Calculated properties

A neutral vacant O site (Va_{O}) (site 2 of 2) in ordered Ga0.5Al1.5O3 (R3) (40-atom supercell, referenced to the pure elements) was studied in MACE-MPA-0 (machine-learned potential), where its E_form equals 6.21 eV.

Within PBEsol, Ba2TaSnO6 (P4/mmm) (remark: doubtful) is found to have an average DOS within approximately ±0.4 eV of the Fermi level of 0.130 states/eV per atom.